Calculated properties

free-standing (101)-oriented anatase TiO2 film (I41/amd, 6 cation layers thick), bare 2×1 supercell of 39 Å² with 1 Ba substituting for Ti and 1 O vacancy, dopants in cation layer 2 from the surface | one-shot HSE06 on r2SCAN+rVV10 orbitals and geometries (remark: the same calculation in r2SCAN+rVV10 missed its lab check) | E_seg of Ba referenced to the middle of the film, negative = favorable -0.803 eV per Ba